Computed values

rigid-ion Morse (force field) predicts that LiNbO3-type ZnTiO$_{3}$ (uniaxial strain ∥ [0001]: -4.5%, transverse dimensions constant) has a total energy per atom referenced to zero strain of 24.14 meV per atom and a σ (uniaxial, tension positive) of -17.46 GPa.